cubic diamond (C), Sn_C-Be_C complex, charge +1, spin 1/2, about Cs symmetry, nucleus: C with 3 C at 1.52 to 1.56 Å, 1 Be at 1.70 Å and 1 Sn at 2.25 Å, 3.11 Å from the atom with the most spin, mean of 2 alike by PBEsol on HSE06 geometries -> isotropic ¹³C hyperfine coupling a 15.8 MHz, axial ¹³C hyperfine coupling b (A∥ = a + 2b) 8.47 MHz, net spin on the atom (in its Voronoi cell) 0.066 electrons